{"formula": "monoclinic hafnium(IV) oxide", "sg": "P21/c", "case": "Si–N defect pair (Si_{Hf}–N_{i}), charge +1, C1 symmetry, local vibrational mode: the 2nd highest of 4, mainly a stretch of O-Si", "xc": "r2SCAN meta-GGA", "remark": "its lab check passed, but had no case like this", "Δω_harm (²⁸Si→³⁰Si at defect Si) [cm-1]": -11.5, "change in harmonic vibrational frequency on ¹⁸O labelling of one ¹⁶O lying 1.62 Å from the Si of the defect [cm-1]": -23.5}